Task: estimate the r2SCAN result for the (1 1 0) orthorhombic Fe₁₄GaGe surface [#65] (outermost layer 4 Fe, subsurface Fe₃Ga).
Answer: work function 3.9 eV

Task: estimate the r2SCAN result for the (101̄1) hexagonal Ca₅Ni₁₅B₄ surface [#194] (outermost layer 3 Ni, subsurface Ca).
Answer: work function 3.7 eV

Q: What does r2SCAN give for the (1 1 0) tetragonal Ca₅Mg₄Rh₄ surface [#87] (outermost layer Ca, subsurface Rh)?
A: The work function is 2.7 eV.

Task: estimate the r2SCAN result for the (101̄0) hexagonal MgCo₆P₄ surface [#187] (outermost layer Mg, subsurface 2 Co).
Answer: work function 3.8 eV

Task: estimate the r2SCAN result for the (10-11) surface of BaCa2Mg9 [R-3m] (ending in half a plane of Ba over Mg).
Answer: work function 2.8 eV

Task: estimate the r2SCAN result for the (0 1 1) orthorhombic Y₄Ni₃Al surface [#25] (outermost layer Ni, subsurface Al).
Answer: work function 3.7 eV

Task: estimate the r2SCAN result for the (101̄1) hexagonal ReBe₂ surface [#194] (outermost layer Re, subsurface 2 Be).
Answer: work function 4.5 eV

Task: estimate the r2SCAN result for the (1 1 1) Heusler Co₂TiAl surface [#225] (outermost layer half a layer of Ti, subsurface Co).
Answer: work function 3.3 eV

Task: estimate the r2SCAN result for the (100) surface of ThIn3 [Pm-3m] (ending in ThIn over 2 In).
Answer: work function 3.3 eV

Task: estimate the r2SCAN result for the (101̄0) hexagonal Zr₅AgSb₃ surface [#193] (outermost layer Sb, subsurface Zr).
Answer: work function 4.1 eV

Q: What does r2SCAN give for the (1 0 1) tetragonal Sc₂Mg₂CuAgAu₂ surface [#115] (outermost layer CuAg, subsurface 2 Sc)?
A: The work function is 3.9 eV.

Task: estimate the r2SCAN result for the (10-11) surface of Ca10Pt7Si3 [P63/mcm] (ending in CaPt over Ca, PtSi, Pt, Ca and Ca).
Answer: work function 3.2 eV

Task: estimate the r2SCAN result for the (1 3 0) orthorhombic Cr₃CAs surface [#63] (outermost layer As, subsurface 3 Cr).
Answer: work function 4.5 eV

Q: What does r2SCAN give for the (112̄1) hexagonal UCoGa surface [#189] (outermost layer CoGa, subsurface U)?
A: The work function is 3.8 eV.

Task: estimate the r2SCAN result for the (101̄1) hexagonal Mg₁₅Si surface [#187] (outermost layer 4 Mg, subsurface 4 Mg and Mg₃Si).
Answer: work function 3.8 eV

Task: estimate the r2SCAN result for the (1 1 2) tetragonal Ca₁₀Si₆F surface [#121] (outermost layer 2 Ca, subsurface Si).
Answer: work function 3.1 eV

Task: estimate the r2SCAN+rVV10 result for the (40-1) surface of Mn2NbSe6 [C2/m] (ending in Se (out of MnSe) over Mn (out of MnSe) and Se).
Answer: work function 5.3 eV

Task: estimate the r2SCAN result for the (1 1 1) cubic La₂₁Mn₈C₁₂Sb₇ surface [#225] (outermost layer 3 Mn, subsurface 3 C).
Answer: work function 3.2 eV

Q: What does r2SCAN give for the (1 0 1) rutile vanadium dioxide surface [#136] (outermost layer O, subsurface V)?
A: The work function is 5.2 eV.
As measured, VO2 (P21/c) has a work function of 4.81 eV.

Task: estimate the r2SCAN result for the (001) surface of La2MnPt3Si4 [P-4m2] (ending in half a plane of La over Si).
Answer: work function 2.1 eV

Q: What does r2SCAN give for the (0 1 1) orthorhombic LaCo₅ surface [#74] (outermost layer half a layer of La, subsurface 2 Co)?
A: The work function is 2.8 eV.

Task: estimate the r2SCAN result for the (1 0 1) orthorhombic PrCo₂In surface [#51] (outermost layer Co, subsurface In).
Answer: work function 4.1 eV

Task: estimate the r2SCAN result for the (1 0 0) triclinic Hf₁₃S₂₄ surface [#2] (outermost layer 3 S, subsurface 3 Hf, 3 S, 3 S and 3 Hf).
Answer: work function 4.7 eV

Q: What does r2SCAN give for the (0 1 1) orthorhombic Ba₃Al₂Si₂ surface [#71] (outermost layer Ba, subsurface Si)?
A: The work function is 2.1 eV.

Q: What does r2SCAN give for the (1 0 3) tetragonal LaMnIrGe₂ surface [#119] (outermost layer Mn, subsurface Ge)?
A: The work function is 3.5 eV.

Q: What does r2SCAN give for the (0 1 0) ε1-copper germanide surface [#59] (outermost layer CuGe, subsurface 2 Cu)?
A: The work function is 4.5 eV.
Measurements on Cu3Ge (Pmmn) find a work function of 4.47 eV (epitaxial film on sapphire, average value, Kelvin probe force microscopy).

Task: estimate the r2SCAN result for the (1 1 2) tetragonal Cu₃FeS₄ surface [#121] (outermost layer 3.5 S (out of 4 S), subsurface Cu₃Fe).
Answer: work function 6.1 eV

Task: estimate the r2SCAN result for the (0 0 1) orthorhombic Ti₃GeC surface [#63] (outermost layer TiGe, subsurface Ti).
Answer: work function 4.1 eV

Task: estimate the r2SCAN result for the (0 0 1) orthorhombic NbRhSi surface [#62] (outermost layer Nb, subsurface Si).
Answer: work function 4.0 eV

Task: estimate the r2SCAN result for the (1 1 0) tetragonal Sc₂Pt₂In surface [#127] (outermost layer 2 In, subsurface Sc).
Answer: work function 4.3 eV

Task: estimate the r2SCAN result for the (0 0 1) orthorhombic Zr₃AlN surface [#63] (outermost layer ZrAl, subsurface Zr).
Answer: work function 3.9 eV

Q: What does r2SCAN give for the (1 1 0) monoclinic Zr₃TiN surface [#12] (outermost layer half a layer of N, subsurface Zr)?
A: The work function is 3.9 eV.